Simulation summary

r2SCAN gives slip by 1/2[1-11] on (110) in IrAl (Pm-3m) (under 3% tensile strain along the plane's normal, counting the work against that constant stress) (remark: not checked against measurements) a greatest restoring stress (relaxed only along the normal) of 7.84 GPa and a fault energy after the whole slip (relaxed only along the normal) of 1014 mJ/m².
r2SCAN predicts that 1/2[1-11](110) slip in NiGa (No. 221) (remark: not checked against measurements) has a greatest restoring stress (relaxed only along the normal) of 5.61 GPa and a fault energy after the whole slip (relaxed only along the normal) of 554 mJ/m².
r2SCAN gives 1/6[11-2](111) slip in TiAl (No. 123) (remark: not checked against measurements) a greatest restoring stress (relaxed only along the normal) of 5.29 GPa.